r2SCAN meta-GGA run on rhombohedral magnesium metasilicate (MgSiO3) [R32] finished: min. optical phonon freq. at Γ (imag. as negative) = 231.4 1/cm, average lattice thermal conductivity at room temperature = 18.53 W/m·K, lattice contribution to the thermal conductivity normal to the c axis at room temperature = 16.68 W/m·K, lattice thermal conductivity parallel to c (300 K) = 22.23 W/m·K, κl,avg (300 K, no isotope scattering) = 18.76 W/m·K [expt.: MgSiO3 (enstatite, Pbca): thermal conductivity 4.5 W/(m K) (298 K, average of literature measurements, mostly 20-35 C), thermal conductivity 4.47 W/(m K) (293 K)]